Computed values

Task: estimate the HSE result for the neutral Nᵢ defect in Co₈MoNb₃ (P3m1, No. 156) (36-atom cell, from the pure elements) (remark: doubtful: it includes the strain energy of another functional's geometry).
Answer: E_f -0.39 eV

Task: estimate the r2SCAN+SOC result for the (11-20) surface of PtPd5 (P-6m2) (4.1 Å film) (remark: doubtful: it includes the strain energy of another functional's geometry).
Answer: surface energy σ 1.84 J/m2

Q: What does HSE give for FrYO2 (P63/mmc)?
A: The calculated band gap Eg is 3.98 eV.

Q: What does HSE give for the neutral V_S defect (site 2 of 3) in Zn₃CdS₃Se (Pmm2, No. 25) (32-atom cell)?
A: The calculated width of the largest electronic gap close to EF is 2.497 eV and the calculated HOMO-LUMO gap is 2.497 eV.

Q: What does GGA-PBEsol give for the (010) facet of Ni₅Ru (Pmmn, No. 59) (3.7 Å film)?
A: The net spin moment is 0.44 Bohr magnetons per atom.

Q: What does MACE-MPA-0 (machine-learned potential) give for AuAg₃Ti₃ (Cmcm, No. 63)?
A: The average volume per atom is 17.3 Å^3/atom.

Task: estimate the r²SCAN result for Cu₂Ni₇La₃ (C2/m, No. 12).
Answer: ΔHf -0.25 eV per atom

Q: What does mBEEF give for the Lu_La defect in Co₄LaB₄ (P4₂/n, No. 86) (1 in 4)?
A: The average DOS within approximately ±0.4 eV of the Fermi level is 0.479 states/eV per atom.